DFT results

Ca5MgSe6 (C2/m)
functional: r²SCAN and r²SCAN+rVV10
electronic permittivity: 5.24
ionic permittivity: 7.18
refractive index: 2.29
birefringence: 0.001
reflectance below the gap: 0.153
electronic polarisability: 41.7 Å³ per formula unit